With PET-OMat-S (machine-learned potential), we obtain for Rh6ScC2S2 (Pm) (+3% equibiaxial strain in (100)) a cell volume per atom of 14.1 Å³ per atom.

Calculations on ScAlGaN3 (P3m1) with PET-OMAD-S (machine-learned potential) yield a min. optical phonon freq. at Γ (imag. as negative) of 140.5 cm⁻¹.

Calculations on 4H-ZnS (P6_3mc) with HSE06@PBE yield a calculated energy gap of 3.60 eV. Experiment gives it a band gap of 3.85 eV (4H).

With r2SCAN meta-GGA, we obtain for natalyite (VNaSi2O6) a largest local magnetic moment (spin contribution) of 1.840 μB.

Calculations on TaZrSi2 (P2_1/m) with BLYP yield an average DOS within approximately ±0.2 eV of the Fermi level of 0.452 states/eV per atom.

With SCAN, we obtain for Ag2PdSn (P3m1) (remark: doubtful) an average DOS within approximately ±0.2 eV of the Fermi level of 0.358 states/eV per atom.

With r2SCAN meta-GGA, we obtain for ordered Hf0.75Zr0.25O2 (P-42m) (uniaxial [001] strain of -1%) a cell volume per atom of 11.1 Å³ per atom.

With r2SCAN meta-GGA, we obtain for ordered Ga0.25Al0.75S (I-42m) (under 2.5 GPa) a cell volume per atom of 19.8 Å³ per atom.

Calculations on ZnPdBaAs2 (C2/m) with PET-OMAD-S (machine-learned potential) yield a G_H of 23.10 GPa, a Young's modulus (Voigt–Reuss–Hill average) of 61.20 GPa, a VRH Poisson's ratio of 0.325, a longitudinal sound velocity v_l (polycrystalline) of 3.547 km s⁻¹, a polycrystalline shear wave velocity of 1.808 km s⁻¹ and a Debye characteristic temperature from elastic data of 216.7 K.

Calculations on HfSSe (P-3m1) (P-3m1 order with 25% unlike pairs) with PBE+D3(BJ) yield a crystal density of 7.007 g/cm^3 and an average nearest-neighbor distance of 2.579 Å.

With GGA-PBEsol, we obtain for ordered Ga1.5Al0.5O3 (Cm) (uniaxial [010] strain of +2%) an energy difference ΔE with respect to the unstrained lattice of 3.344 meV/atom and a uniaxial stress (tension positive) of 5.393 GPa.

With HSE06@PBE, we obtain for InKS2 (R-3m) (-0.75% equibiaxial strain in (0001)) a calculated E_g (direct) of 3.162 eV.

Calculations on NbTiSi4 (Amm2) with PET-OMat-S (machine-learned potential) yield a G_H of 88.85 GPa and a Young's modulus (Voigt–Reuss–Hill average) of 221.0 GPa.

Calculations on Sn8Pb2Se5Te5 (Cm) (-0.8% equibiaxial strain in (001)) with PET-MAD-S 1.6 (machine-learned potential) yield an energy difference ΔE with respect to the unstrained lattice of 0.694 meV/atom and an average in-plane normal stress (+ tensile, − compressive) of -0.464 GPa.

Calculations on cubic AlLaO3 (+0.75% equibiaxial strain in (001)) with BLYP+D4 yield an energy difference ΔE with respect to the unstrained lattice of 1.375 meV/atom and an average in-plane normal stress (+ tensile, − compressive) of 2.646 GPa.

With optB88-vdW, we obtain for Al5InP6 (Pmm2) (cell parameters taken from InAl5As6) a calculated energy gap of 1.65 eV.